{"formula": "RuBC", "sg": "Amm2", "xc": "DFT-LDA", "remark": "doubtful: the cell and its end members may not have kept one structure", "formation energy referenced to the Pmmn phases of RuB2 and RuC2 [meV per atom]": 84.46}